DFT results

| Crystal | Space group | Case | Theory | Remark | Result |
|---|---|---|---|---|---|
| MgZrPd | P-62m | - | SevenNet-l3i5 (machine-learned potential) | - | G_VRH 11.58 GPa; E_Hill 33.48 GPa; stiffness matrix element C11 111.9 GPa; stiffness matrix element C12 93.00 GPa; stiffness matrix element C13 103.1 GPa; stiffness matrix element C33 108.8 GPa |
| CuInSb | F-43m | - | GGA-PBEsol | doubtful | average band velocity magnitude at EF 9.789 10⁵ m/s |
| S2Se4SnZr2 | P3m1 | - | rVV10 | doubtful: the gap is so narrow that the bands may be inverted | harmonic mean of the directional hole effective masses 0.288 m_e |
| CoInMn2 | F-43m | +3.6% biaxial strain parallel to (001) | WC | doubtful | element-resolved orbital moment for the most magnetic element 0.022 μ_B; total energy per atom referenced to zero strain 13.54 meV atom⁻¹; mean in-plane normal stress in the tension-positive convention 3.896 GPa |